Computed values

hybrid DFT (HSE06) run on AlWN3 (Ama2) finished: calculated band gap = 2.54 eV
AK13 run on Sr₂BaCaMg₂P₂As₂ (Cm, #8) finished: effective mass of electrons = 0.51 m_0
evGW0@r2SCAN run on KBiSSe (R3m, #160) finished: calculated band gap = 2.19 eV
hybrid DFT (HSE06) run on HfZn5 (Cmmm) finished: min. optical phonon freq. at Γ (imag. as negative) = 91.74 cm-1
DFT (r2SCAN) run on TiGaAl (P4/nmm) finished: DOS within ~0.2 eV of EF = 0.506 states/eV per atom, Drude plasma energy ħω_p averaged over directions = 3.384 eV, unscreened plasma frequency along c = 3.630 eV, ρ0λ averaged over transport directions = 15.57 10⁻¹⁶ Ω m², basal-plane ρλ = 17.01 10⁻¹⁶ Ω m², ρλ along the c-axis = 13.32 10⁻¹⁶ Ω m²
DFT (PBEsol) run on KNa₂Sb (Fm3̄m, #225), (001) in-plane biaxial strain of +1.6%, no out-of-plane cell relaxation finished: mean nearest-neighbor separation = 3.364 angstrom, minimum first-shell distance around Na = 3.364 angstrom, longest Na–neighbour distance in the first coordination sphere = 3.364 angstrom
PET-MAD-S 1.6+D3(BJ) (machine-learned potential) run on Ag₃NbSe₄ (P4̄3m, #215) finished: ΔEf = -0.43 eV/atom
DFT (r2SCAN) run on CuHg2AlSe3S (Cm) (remark: doubtful: the gap is so narrow that the bands may be inverted) finished: directionally averaged hole effective mass (harmonic mean) = 0.424 m_0
DFT (r2SCAN) run on Ru₃Cu₂Al₅ (P2/m, #10) finished: electron-phonon coupling constant λ = 0.175, electron mean free path λ (300 K) = 21.78 nm
DFT (r2SCAN) run on CaPtAsN (P4/nmm, #129) finished: DOS within ~0.2 eV of EF = 0.437 states/eV per atom
hybrid DFT (HSE06) run on LaHfNi₂Ge₂ (P3̄m1, #164), using the LaTiNi₂Ge₂ cell parameters finished: DOS within ~0.2 eV of EF = 0.338 states/eV per atom
PET-OMAD-S (machine-learned potential) run on Ag₂LiSbTe₄ (I4̄2m, #121) finished: B0 = 36 GPa
PET-MAD-S 1.6 (machine-learned potential) run on CuAgGeS2Te (Cm) finished: min. optical phonon freq. at Γ (imag. as negative) = 38.60 cm-1
BEEF-vdW run on LuVS₄ (C2/c, #15) (remark: doubtful: it includes the strain energy of another functional's geometry) finished: ΔEf = -1.15 eV/atom
PET-OMat-S (machine-learned potential) run on SrAuBi (I4₁md, #109) finished: ΔEf = -0.67 eV/atom
DFT (PBEsol) run on AlGeO₃ (P3̄1m, #162) finished: effective mass of electrons = 0.40 m_0